Calculated properties

- Ba$_3$InO$_3$N in R3m: r2SCAN+rVV10 calculated least direct gap 2.24 eV